Crystal, Case, Theory, Remark, Result
"hydroxylated monoclinic HfO2(-111), with 2.3 terminal OH and 2.3 bridging OH per nm²", "reaction MoCl5 → MoCl4* + Cl*, 1.31 nm² cell, gas at 10 Pa", transition-state theory on r2SCAN+rVV10, "this method missed its lab check on sticking probabilities; a higher saddle may lie on the way; an unconfirmed saddle; from a constrained structure, not a true saddle; other bonds change too; the saddle covers only part of the step; the saddle may be that of another motion", log10 of the reverse rate constant in s⁻¹ (250 °C) 5.3
bare Co(0001), "dicarbonyl(cyclopentadienyl)cobalt adsorbed on a full inhibitor layer of acetylacetone (enol) (bound by Hacac → C5H7O2* + ½ H2; 2.7 per nm²), less one molecule per cell,, 1.47 nm² cell", rev-vdW-DF2//r2SCAN+rVV10, not checked against measurements, molecular adsorption energy (negative if bound) -2.11 eV
"rutile SnO2(110), hydroxylated (terminal OH: 4.7 nm⁻², bridging OH: 4.7 nm⁻²)", "reaction O-H* + MoO2Cl2 → O-MoOCl2(OH)*, lateral cell area 1.29 nm², under 10 Pa of gas", transition-state theory on r2SCAN+rVV10, this method missed its lab check on sticking probabilities; a lower path may exist; other bonds change too; sensitive to the slab's thickness; with estimated vibrations, log10 of the prefactor of the reaction from the adsorbed state in s⁻¹ (250 °C) 12.7; log10 of the rate constant of the reaction from the adsorbed state in s⁻¹ (250 °C) 7.9
bare TiN(100) slab, "reaction Mo(CO)6 → Mo(CO)5* + CO* at a full inhibitor layer of CF3COOH (bound by CF3COOH → C2O2F3* + ½ H2; 5.6 per nm²), less one molecule per cell,, lateral cell area 1.78 nm², under 10 Pa of gas", transition-state theory on optB88-vdW//r2SCAN+rVV10, "not checked against measurements; from a constrained structure, not a true saddle; with estimated vibrations", "Arrhenius activation energy of the reaction from the adsorbed state (250 °C) 1.03 eV; log10 of the rate constant of the reaction from the adsorbed state in s⁻¹ (250 °C) 0.7; log10 of the forward rate per site in s⁻¹, ignoring the reverse reaction (250 °C) -4.5"
bare copper(100), "MoCl5 adsorbed on a full inhibitor layer of butanethiol (bound by BuSH → C4H9S* + ½ H2; 5.9 per nm²), slab cell with a surface area of 1.01 nm²", r2SCAN+rVV10, "not checked against measurements; the adsorbed precursor is ionized, so this holds only at about one per cell", molecular adsorption energy (negative if bound) -1.44 eV
"Si(100)-(2×1), with one OH and one H on each dimer, and every OH on the same side of the row", "tetrakis(dimethylamido)hafnium adsorbed on a full inhibitor layer of (dimethylamino)trimethylsilane (bound by SiMe3(NMe2) + H* → SiC3H9* + C2H7N; 3.4 per nm²), less one molecule per cell,, 1.18 nm² cell", rev-vdW-DF2//r2SCAN+rVV10, not checked against measurements, molecular adsorption energy (negative if bound) -0.78 eV
amorphous WO3 with 4.1 OH per nm² (a model of tungsten's native oxide), "reaction MoCl5 → MoCl4* + Cl* at a full inhibitor layer of acetic acid (bound by AcOH + OH* → C2H3O2* + H2O; 3.4 per nm²), 1.46 nm² cell", r2SCAN+rVV10, one patch of a glass that a learned potential made, reacting Mo-O distance at the transition state 2.08 Å; reacting Cl-W distance at the transition state 2.87 Å; reacting Mo-Cl distance at the transition state 2.45 Å; reacting O-W distance at the transition state 1.79 Å
bare Mo(110), "MoCl5 adsorbed on a full inhibitor layer of benzenethiol (bound by PhSH → C6H5S* + ½ H2; 2.0 per nm²), less one molecule per cell,, 1.54 nm² cell", r2SCAN+rVV10, not checked against measurements, molecular adsorption energy (negative if bound) -7.04 eV
bare ruthenium(0001), "reaction C5H9O2* + H2 → tBuCOOH + H* at a full inhibitor layer of pivalic acid (bound by tBuCOOH → C5H9O2* + ½ H2; 3.8 per nm²), lateral cell area 1.57 nm², under 10 Pa of gas", transition-state theory on optB88-vdW//r2SCAN+rVV10, r2SCAN+rVV10 missed its lab check on layers' densities and losses; a bond of the adsorbed molecule is much longer than in the gas, Arrhenius activation energy of the reaction from the adsorbed state (250 °C) 0.62 eV; log10 of the rate constant of the reaction from the adsorbed state in s⁻¹ (250 °C) 6.8
clean distorted cubic-phase TaN(100), "bis(dimethylamino)dimethylsilane adsorbed, slab cell with a surface area of 1.54 nm²", r2SCAN+rVV10, a structure isn't fully relaxed; the ideal slab's distortion is peculiar to this cell, shortest distance from the molecule's Si to the surface's N 1.78 Å; shortest distance from the molecule's N to the surface's Ta 2.29 Å; elongation of the molecule's most stretched Si-N bond on adsorption 20 %; net Bader charge of the adsorbed molecule 0.08 e
"bare CoSi2(111), ending in a Si-Co-Si trilayer", "reaction HfCl4 → HfCl3* + Cl* at a full inhibitor layer of butanethiol (bound by BuSH → C4H9S* + H*; 3.6 per nm²), 1.10 nm² cell", optB88-vdW//r2SCAN+rVV10, not checked against measurements, reaction energy (from the separated reactants to the adsorbed products) -0.07 eV
"model SiOCH: methylated a-SiO2, 2.8 Si-CH3 nm⁻², 1.4 OH nm⁻²", "reaction AlH3(NMe3) → AlH3* + NMe3 (AlH3(NMe3) = trihydrido(trimethylamine)aluminium) at a full inhibitor layer of (dimethylamino)trimethylsilane (bound by SiMe3(NMe2) + H* → SiC3H9* + C2H7N; 0.7 per nm²), lateral cell area 1.45 nm², under 10 Pa of gas", transition-state theory on HSE06-D3(BJ)//r2SCAN+rVV10, not checked against measurements; one patch of a glass that a learned potential made; the slab may have a lower form; with estimated vibrations, log10 of the rate constant of desorption of the gaseous product in s⁻¹ (250 °C) 12.6
"4H-SiC(0001), with one H on each top Si atom", "reaction Si-H* + Ru(PhEt)(Et-chd) → Si-Ru(Et-chd)(PhEt·H)* (Ru(PhEt)(Et-chd) = (1-ethyl-1,4-cyclohexadiene)(ethylbenzene)ruthenium), 0.98 nm² cell", r2SCAN+rVV10, this method missed its lab check on barriers; a higher saddle may lie on the way; a lower path may exist; on the hexagonally stacked one of this polytype's two terraces, transition-state energy (relative to the separated reactants) 1.77 eV
bare tungsten(110), "reaction Mo(PhEt)2 → C16H19Mo* + H* (by C-H scission; Mo(PhEt)2 = bis(ethylbenzene)molybdenum) at a full inhibitor layer of aniline (bound by aniline → C6H6N* + ½ H2; 2.7 per nm²), lateral cell area 1.48 nm², under 10 Pa of gas", transition-state theory on rev-vdW-DF2//r2SCAN+rVV10, not checked against measurements; a structure isn't fully relaxed; assumes that the H is carried off; with estimated vibrations, "log10 of the net rate per site in s⁻¹, ignoring competing reactions (150 °C) -4.1; log10 of the net rate per site in s⁻¹, ignoring competing reactions (250 °C) -3.9; log10 of the net rate per site in s⁻¹, ignoring competing reactions (350 °C) -3.8"
Mo(PhEt)2-exposed amorphous Ta2O5 (4.7 OH·nm⁻²) carrying O-Mo(PhEt)(PhEt·H)* from reaction with O-H*, "H2 adsorbed, slab cell with a surface area of 1.27 nm²", r2SCAN+rVV10, includes a rearrangement of the surface; one patch of a glass that a learned potential made; the precursor's own reaction is doubtful; the slab has a lower form, shortest distance from the molecule's H to the surface's O 2.50 Å; net Bader charge of the adsorbed molecule 0.00 e
hexagonal La2O3(0001) surface with a hydroxyl density of 10.0 OH/nm², "reaction Ru(tmm)(CO)3 → Ru(tmm)(CO)2* + CO (Ru(tmm)(CO)3 = tricarbonyl(trimethylenemethane)ruthenium), lateral cell area 1.20 nm², under 10 Pa of gas", transition-state theory on HSE06-D3(BJ)//r2SCAN+rVV10, "r2SCAN+rVV10 missed its lab check on sticking probabilities; a lower path may exist; includes a rearrangement of the surface; other bonds change too; the slab has a lower form; the surface has many forms, and lower ones may exist; with estimated vibrations", log10 of the rate constant of the reaction from the adsorbed state in s⁻¹ (250 °C) -3.1
OH-terminated wurtzite ZnO(0001) with a bridging hydroxyl density of 5.6 nm⁻², "reaction MoF6 → MoF5* + F*, slab cell with a surface area of 1.08 nm²", optB88-vdW//r2SCAN+rVV10, r2SCAN+rVV10 missed its lab check on barriers; includes a rearrangement of the surface; other bonds change too; the polar slab has an unscreened field, activation barrier (from the adsorbed state) 0.19 eV
"Si0.5Ge0.5(100)-(2×1), with one H on each dimer atom", "MoOCl4 adsorbed, 1.22 nm² cell", r2SCAN+rVV10, an electron probably moves on adsorption; one random arrangement of the alloy, shortest distance from the molecule's Mo to the surface's H 2.26 Å
dimerized Ge(100)-(2×1) surface saturated with one H atom per dimer atom, "reaction Ge-H* + MoF6 → Ge-F* + MoHF5, slab cell with a surface area of 1.28 nm²", HSE06-D3(BJ)//r2SCAN+rVV10, r2SCAN+rVV10 missed its lab check on barriers; a higher saddle may lie on the way; the path was followed in a higher electronic state, transition-state energy (relative to the separated reactants) 0.31 eV
a-Al2O3 with a surface OH coverage of 7.2 per nm², "MoCl5 adsorbed on a full inhibitor layer of isopropanol (bound by iPrOH + OH* → C3H7O* + H2O; 3.6 per nm²), slab cell with a surface area of 1.11 nm²", r2SCAN+rVV10, one patch of a glass that a learned potential made; the slab has a lower form, shortest distance from the molecule's Mo to an inhibitor's H 3.31 Å; height of the precursor's Mo above the undisturbed layer's top heavy atom 2.7 Å; net Bader charge of the adsorbed molecule -0.04 e
"Cu2O(100) with 5.6 bridging OH/nm² standing in for copper's native oxide, carrying the product of the reaction O-H* + WF6 → O-WF5* + HF", "H2 adsorbed, slab cell with a surface area of 1.43 nm²", r2SCAN+rVV10, -, "change in the cell's dipole moment on adsorption (positive if its positive end points outward) -0.01 e Å; zero-point correction to the adsorption energy 0.06 eV; harmonic entropy of adsorption (250 °C, 1 bar) -76 J/(mol K)"
"β-Si3N4(0001) with 6.0 OH and 6.0 NH per nm², carrying the product of O-H* + Ru(PhEt)(Et-chd) → O-Ru(PhEt)(Et-chd·H)*", "H2 adsorbed, slab cell with a surface area of 1.50 nm²", rev-vdW-DF2//r2SCAN+rVV10, not checked against measurements; the slab has a lower form, molecular adsorption energy (negative if bound) -0.09 eV
clean (001) surface of C54-TiSi2, "reaction C6H6N* + H2O → aniline + OH* at a full inhibitor layer of aniline (bound by aniline → C6H6N* + H*; 4.5 per nm²), lateral cell area 1.57 nm², under 10 Pa of gas", transition-state theory on optB88-vdW//r2SCAN+rVV10, r2SCAN+rVV10 missed its lab check on layers' densities and losses; the slab has a lower form, Arrhenius activation energy of desorption of the gaseous product (250 °C) 1.60 eV; log10 of the rate constant of desorption of the gaseous product in s⁻¹ (250 °C) 2.9
"model of the native oxide film on cobalt, wurtzite CoO(0001) with bridging OH at a surface density of 5.7 nm⁻²", "reaction Ru(tmm)(CO)3 → C7H5O3Ru* + H* (by C-H scission, and then H2O leaves to the gas; Ru(tmm)(CO)3 = tricarbonyl(trimethylenemethane)ruthenium) at a full inhibitor layer of butylphosphonic acid (bound by BuPO3H2 → PC4H10O3* + H*; 2.8 per nm²), slab cell with a surface area of 1.40 nm²", r2SCAN+rVV10, "not checked against measurements; from a constrained structure, not a true saddle; the highest top is that of the by-product's leaving", "transition-state energy (relative to the separated reactants) 2.69 eV; activation barrier (from the adsorbed state) 3.31 eV; energy of an earlier top, at which the bonds change (relative to the separated reactants) 1.95 eV"